KCl₂ in C2/m, (010) slab, slab thickness = 8.6 Å by DFT-LDA (remark: doubtful: it includes the strain energy of another functional's geometry) -> surface energy 0.3 J/m^2
TaFe₄Zn in F4̄3m, zirconium dopant on a tantalum site (Zr(Ta)), sublattice concentration 1/4 by DFT (PBEsol) -> density of states within about 0.4 eV of the Fermi energy 0.774 states/eV per atom, spin polarisation of the electronic states near the Fermi level -7.09 %, total spin magnetic moment of the cell 22.55 Bohr magnetons, maximum site-projected spin moment 1.566 Bohr magnetons
bcc Fe in Im-3m, (110) surface, 9.9 Å film by r2SCAN meta-GGA -> E_vac − E_F 4.9 eV [lab value: work function = 5.05 eV (bcc, single crystal, (110) face)]
ThZrTiO₆ in Cm, neutral missing thorium atom (V(Th)), vs. pure elements, 36 atoms/cell by OFR2 (remark: doubtful: it includes the strain energy of another functional's geometry) -> ΔE_f 18.3 eV
Ti2Pd3Au4 in C2/m by r2SCAN meta-GGA -> mean interatomic distance between titanium and its 12 nearest neighbouring atoms 2.820 Å
LaPdSn₂ in Cmcm, (100) slab, slab thickness = 4.5 Å by r2SCAN meta-GGA -> surface energy 0.9 J/m^2
Au₁₄CuGe in Amm2, neutral missing gold atom (V(Au)) (site 4 of 7), vs. pure elements, 32 atoms/cell by DFT (PBEsol) -> ΔE_f 0.4 eV
breyite (calcium metasilicate) in P1̄, hydrogen dopant on an oxygen site (H(O)) (site 1 of 9), sublattice concentration 1/36 by HSE06 hybrid DFT (remark: doubtful: the moment doesn't fit the electron count, so bands are partly filled on this k-mesh) -> calculated largest gap near E_F 6.370 eV, calculated E_gap (HOMO-LUMO) 0.000 eV, total spin magnetic moment of the cell 0.750 Bohr magnetons, maximum site-projected spin moment 0.051 Bohr magnetons
SrAl₄O₇ (strontium dialuminate) in C2/c by DFT-LDA (remark: doubtful: it includes the strain energy of another functional's geometry) -> E_form -3.4 eV atom⁻¹
K3InBr4 in I4/mmm by r²SCAN-L -> hole effective mass m_h* harmonically averaged over directions 0.452 m0
Heusler MnRh₂Al, (110) slab, slab thickness = 4.2 Å by r²SCAN+SOC -> net magnetization 1.2 μB per atom
W8Mo in I4/mmm by PET-OMat-S (machine-learned potential) -> second-order elastic constant C44 133.7 GPa, Poisson's ratio (Hill) 0.291, longitudinal wave speed c_L in a polycrystal 5.146 km/s, transverse elastic wave velocity in the polycrystal 2.793 km/s, Debye temperature from elastic wave velocities 367.2 K
Sc₂IrNi₃ in R3̄m, lanthanum dopant on a scandium site (La(Sc)), sublattice concentration 1/8 by r2SCAN meta-GGA (remark: doubtful: it includes the strain energy of another functional's geometry) -> substitutional energy 0.9 eV
B11 TiAu in P4/nmm, palladium dopant on a titanium site (Pd(Ti)), sublattice concentration 1/16 by HSE06 hybrid DFT (remark: doubtful: it includes the strain energy of another functional's geometry) -> substitutional energy 0.9 eV
In₃Ga₃AsSb₅ in Cm, neutral arsenic-on-gallium antisite (As(Ga)) (next to 1 As and 3 Sb), 36-site supercell by DFT (PBEsol) -> density of states within about 0.4 eV of the Fermi energy 0.126 states/eV per atom
HfZrAg in P4/mmm by DFT (PBEsol) -> B_0 119 GPa
FrRb₂TaTe₄ in I4̄2m by r²SCAN+SOC -> m_e* 0.89 m0
HfZr₂S₂Te₄ in Cm by HSE06+D3(BJ) (remark: doubtful: it includes the strain energy of another functional's geometry) -> E_form -1.3 eV atom⁻¹
CdSiSb₂, (110) thin film, ~9 Å thick, indexed on the ordered crystal's axes, outermost Sb replaced by P by DFT (PBEsol) -> conduction band minimum below the vacuum level 4.5 eV
InGaS3 in Cmc21, sheet, 2 layers by r²SCAN+D3(BJ) -> valence band maximum below the vacuum level 7.0 eV
SiAsS in P1̄, isolated sheet, 4 layers thick by r²SCAN+D3(BJ) -> conduction band minimum below the vacuum level 3.8 eV
Ti₂Ru₃Ga in P4/mmm, (101) slab, slab thickness = 11.5 Å by r2SCAN meta-GGA -> average nearest-neighbour interatomic distance 2.533 Å, slab thickness between the outermost nuclei 10.31 Å, minimum interatomic distance 2.404 Å
La₂MoO₆ in P2₁/c, neutral helium interstitial (Heᵢ), vs. pure elements, 36 atoms/cell by DFT (PBEsol) -> ΔE_f 0.3 eV
Ca₂PtPd₃Al₄ in P4̄m2, neutral palladium-on-platinum antisite (Pd(Pt)), vs. pure elements, 40 atoms/cell by r²SCAN+rVV10 -> ΔE_f 0.6 eV